Calculated properties

According to r2SCAN meta-GGA, Bi12CoIn3O28 (C2) has a density of 8.85 g/cm³, a decomposition energy (negative if stable) of 54 meV/atom and a cohesive energy of 3.94 eV/atom.